First-principles data

Task: estimate the ωB97M-V//PBE0-D3(BJ) result for the gas-phase reaction TiCl3(NHtBu) → TiCl3(NH2) + Me2C=CH2 (remark: not checked against measurements).
Answer: ΔG$_r$ at 500 K and 1 bar -14 kJ mol⁻¹